formula, case, theory, remark, formation energy relative to monoclinic P21/c bulk and gas-phase H2O at 0 K [meV per cation]
a free-standing (111) film of 3 cation layers cut from monoclinic (P21/c) ZrO2, with 4 H2O taken up on each face per 49 Å² cell, PBEsol on r²SCAN+rVV10 geometries, not checked against measurements, -120.2
a free-standing (010) film of 6 cation layers cut from non-polar orthorhombic (Pbcn) Hf0.5Zr0.5O2, "indexed on a 4.9 × 5.7 × 5.2 Å cell, Hf and Zr in alternate planes, with 2 H2O taken up on each face per 26 Å² cell", PBEsol on r²SCAN+rVV10 geometries, not checked against measurements; it may have no barrier to the lower form; only metastable, 95.9